β-trisilicon tetranitride by MACE-MPA-0+D3(BJ) (machine-learned potential) => E − E(P31c) -8.99 meV atom⁻¹
spinel tritin tetranitride (Fd-3m) by PET-OMAD-S (machine-learned potential) => E − E(P31c) -158.2 meV atom⁻¹